{"formula": "orthorhombic Si2Te", "sg": "Cmcm", "case": "at 8 GPa", "xc": "r²SCAN+rVV10", "volume per atom [Å^3/atom]": 22.5}